Simulation summary

crystal; space group; case; method; nearest-neighbour K–N distance, charge state -2 [angstrom]; Δr(K) from the lattice site, q = -2 [angstrom]; nearest-neighbour K–N distance, charge state -3 [angstrom]; Δr(K) from the lattice site, q = -3 [angstrom]
Si2CN4; #41; K_{Si} defect; r2SCAN; 2.54; 1.61; 2.50; 1.37